Simulation summary

Formula	Space group	Case	Method	Remark	Result
InGaN₂ (indium gallium nitride)	R3̄m	(101̄0)-plane biaxial strain: +0.8%	PBEsol	-	E(ε) − E(0) 1.208 meV per atom; average in-plane stress (σ_xx + σ_yy)/2 (tensile > 0) 2.612 GPa
Li₂InGaS₃Se	P1	-	mTASK	-	harmonic mean of the directional hole effective masses 0.776 m_e
RhScBr6	C2	on the lattice of RhAlBr6	rVV10	-	computed minimum direct band gap 1.352 eV
In₂GeTe₄	C2/m	-	PBEsol	-	DOS near E_F (about ±0.2 eV) 0.244 states/eV per atom
intermetallic BaCa₄Cd	P4/mmm	(001)-plane biaxial strain: -1.5%	r²SCAN	-	mean atomic volume 40.7 Å^3/atom
SiSn	Pmma	at a pressure of 4 GPa	r²SCAN	-	longest Si–X distance (X = first-shell neighbor) 2.553 Å; (V − V_0)/V_0 -5.436 %
anti-CdI2-type dititanium oxide	P3̄m1	ε_[11̄00] = -1%, uniaxial	LDA	without LO-TO splitting	top zone-centre optical mode 534 cm-1
AlBNAs	Amm2	-	vdW-DF	-	electron effective mass m* 0.57 m_e
Zn3Al2S5Se	R3	-1.5% biaxial strain in the (0001) plane, other dimensions held	MACE-MPA-0 (machine-learned potential)	-	E(ε) − E(0) 3.725 meV per atom; average in-plane stress (σ_xx + σ_yy)/2 (tensile > 0) -1.878 GPa
Cr₆N (chromium nitride)	P3̄1m	with the lattice vectors of Cr₆O	PBEsol	without LO-TO splitting	top zone-centre optical mode 688 cm-1
intermetallic MoCo₃	P6₃/mmc	with the lattice vectors of MoRh₃	r²SCAN	doubtful	min. optical phonon freq. at Γ (imag. as negative) -107.1 cm-1
intermetallic Sc₂Zn₄AlGa₃	C222	-	PBEsol	-	DOS near E_F (about ±0.2 eV) 0.252 states/eV per atom; arithmetic mean of the Voigt and Reuss shear moduli 46.32 GPa; isotropic Young's modulus in the Voigt–Reuss–Hill (VRH) scheme 118.7 GPa; Hill-averaged Poisson ratio 0.281; v_L (polycrystal) 5.088 km/s; polycrystalline shear wave velocity 2.808 km/s
Sr2Ga2Si2PN5	P1	-	PBEsol	-	harmonic mean of the directional hole effective masses 1.100 m_e; arithmetic mean of the Voigt and Reuss shear moduli 67.29 GPa; isotropic Young's modulus in the Voigt–Reuss–Hill (VRH) scheme 172.3 GPa; Hill-averaged Poisson ratio 0.281; v_L (polycrystal) 6.898 km/s
Heusler GdPd₂In	-	-	WC	-	net magnetization 1.79 μB per atom
Be₂Mg₂SeTe₃	R3m	-	PET-OMat-S (machine-learned potential)	-	arithmetic mean of the Voigt and Reuss shear moduli 18.19 GPa; isotropic Young's modulus in the Voigt–Reuss–Hill (VRH) scheme 48.01 GPa; single-crystal elastic constant C11 74.61 GPa; single-crystal elastic constant C12 26.88 GPa; single-crystal elastic constant C13 25.57 GPa; single-crystal elastic constant C33 96.04 GPa
silver aluminium selenide	P3m1	ε_[11̄00] = -1.5%, uniaxial	r²SCAN	-	min. optical phonon freq. at Γ (imag. as negative) 40.11 cm-1